wurtzite GaN (P63mc) / LDA / mean electronic relative permittivity: 5.806 / long-wavelength refractive index (mean over directions): 2.410 / birefringence (extraordinary less ordinary index): 0.039 [measured: electronic permittivity = 5.35 (wurtzite, high-frequency), refractive index = 2.4 (wurtzite, at 555 nm, 300 K)]
In3KF4 (No. 6) / r²SCAN / mean electronic relative permittivity: 5.049 / long-wavelength refractive index (mean over directions): 2.247
double perovskite NbAlSr2O6 / PBEsol / mean electronic relative permittivity: 4.639 / long-wavelength refractive index (mean over directions): 2.154 / birefringence (extraordinary less ordinary index): 0.000
TlRb2NaCl6 (No. 148) / SG4 / mean electronic relative permittivity: 2.989 / long-wavelength refractive index (mean over directions): 1.729